Simulation summary

When an O atom (bonded to 2 In and 1 Ga at 1.86 to 2.10 Å) (the lower in coupling of 2 such) in InGaZnO4 (amorphous, low density, 5.53 g/cm³) (no defects, quench #7) is calculated with r2SCAN meta-GGA (remark: such values missed their lab check; a learned potential made the glass), the ¹⁷O quadrupole coupling constant (C_Q) is 4.69 MHz and the electric-field-gradient (EFG) asymmetry η is 0.39.